First-principles data

formula  case  method  remark  ΔE‡ relative to the separated reactants [eV]
amorphous SiO2 with 4.1 OH/nm²  reaction [C4H9O3P]H* + MoF6 → [C4H9O3P]MoF5* + HF at a full inhibitor layer of butylphosphonic acid (bound by BuPO3H2 + OH* → PC4H10O3* + H2O; 3.4 per nm²), less one molecule per cell,, cell footprint 1.45 nm²  optB88-vdW//r2SCAN+rVV10  not checked against measurements; a higher saddle may lie on the way; from a constrained structure, not a true saddle; one patch of a glass that a learned potential made; the products lie above the transition state; the slab has a lower form; the top may be a constrained point on the way into the layer  -0.28